DFT results

Formula  System  Theory  Remark  Result
decomposition of chemisorbed or physisorbed SiH₂Cl₂ to surface-bound SiH₂Cl and Cl on Ni/Si-terminated NiSi(111)  -  RPBE//rev-vdW-DF2  the saddle is mainly another motion than the bond's breaking; further bonds break past the saddle  TS energy vs. gas-phase reactant 0.72 eV
bare Pt(111)  reaction Hf(NMe2)4 → Hf(NMe2)3* + NMe2* (Hf(NMe2)4 = tetrakis(dimethylamido)hafnium) at a full inhibitor layer of butanethiol (bound by BuSH → C4H9S* + ½ H2; 5.4 per nm²), less one molecule per cell,, 1.67 nm² cell, gas at 10 Pa  transition-state theory on optB88-vdW//r²SCAN+rVV10  not checked against measurements; a surface atom is drawn up, over an unknown barrier; an unconfirmed saddle; the inhibitors move aside, over an unknown barrier; the product can fall back, so it assumes a further step that takes 1 s; with estimated vibrations  log10 of net reaction events per site per second at 150 °C, disregarding competing reactions -32.7; log10 of net reaction events per site per second at 250 °C, disregarding competing reactions -30.0; log10 of net reaction events per site per second at 350 °C, disregarding competing reactions -28.1
cyclo-CH₂CHCHCHCHCH adsorbed on Ru(0001)  -  rev-vdW-DF2  this method missed its lab check  reaction energy of formation from gaseous CH₄ and gaseous H₂ 3.92 eV
amorphous Ga-Zn oxide (Ga:Zn = 1:5)  Zn atom (neighbours O at 1.91, 1.96 and 1.99 Å; nearest metal Zn at 2.83 Å; 1.89 Å from the defect) at an O vacancy (charge +1; the missing O was bonded to 1 Ga and 2 Zn; nearest metals Ga at 1.7 Å, Zn at 1.9 Å, Zn at 2.3 Å, Zn at 3.3 Å and Zn at 3.6 Å)  HSE06 on r²SCAN geometries  a learned potential made the glass; the structure isn't a minimum in HSE06; this form is never the stable one in HSE06  Ns↑ − Ns↓ in the atom's PAW sphere 0.015 electrons; p-electron spin moment of the atom within its PAW sphere 0.024 electrons; d-orbital spin population in the atom's PAW sphere 0.010 electrons
Ti-substituted Pca2₁ Hf₀.₅Zr₀.₅O₂, 12.5% of cation sites  zero external stress, one Hf₁₄Zr₁₄Ti₄O₆₄ SQS supercell, one domain, index 1 for the long axis and 3 for the polar axis, pointing along P relative to fluorite  r²SCAN+rVV10  not checked against measurements; functionals disagree widely  e33 -2.23 C m⁻²
amorphous InGaZnO₄ quenched at 270 K/ps  In atom (bonded to 6 O; 3.25 Å from the defect) at an O vacancy (charge 0; the missing O was bonded to 1 In and 2 Zn; nearest metals Zn at 1.4 Å, In at 1.7 Å, Zn at 1.8 Å, In at 3.2 Å and Zn at 3.5 Å)  HSE06 on r²SCAN geometries  such values missed their lab check, which had only other elements; a learned potential made the glass; the structure isn't a minimum in HSE06  QCC C_Q for In-115 156 MHz
gas-phase dissociative ionization e⁻ + ReO(NMe2) → Re(NMe2) + O⁺ + 2 e⁻  -  PBE0-D3(BJ)//ωB97X-D3(BJ)  not checked against measurements  thermochemical threshold Eth(0 K) 20.71 eV
reaction SiCl₂F(a) → SiCl₂(a) + F(a) on δ-Ni₂Si(100), Ni termination, b < a < c axis convention  -  RPBE//rev-vdW-DF2  not checked against measurements  reaction energy relative to isolated adsorbed species, without coadsorbate interactions 0.65 eV